Simulation summary

According to harmonic transition-state theory on rev-vdW-DF2, the surface step NH3* + Cl* → NH2* + HCl* on the Al/Sc-terminated (111) face of Al3Sc (remark: this method missed its lab check on barriers) has a log10 of the forward rate constant in s⁻¹ (200 °C, per site at unit coverages) of -2.9, a log10 of the forward rate constant in s⁻¹ (300 °C, per site at unit coverages) of -0.4, a log10 of the forward rate constant in s⁻¹ (400 °C, per site at unit coverages) of 1.4 and a log10 of the backward rate constant in s⁻¹ (300 °C, per site at unit coverages) of 10.1. According to scalar-relativistic r2SCAN, a neutral B atom interacting with a neutral I atom in vacuum (lowest electronic state found, positive if the I end is positive) (remark: the basis may hold a barely bound electron too tightly) has a dipole moment (0.15 Å apart) of -3.17 D.